Calculated properties

compound, space group, method, result
FeTiTaO₆, C2/m, r2SCAN+U, density 5.80 g/cm³
TiSiN₂, Pmma, r2SCAN, density 4.44 g/cm³; energy above competing phases 438 meV/atom; cohesive energy 5.83 eV/atom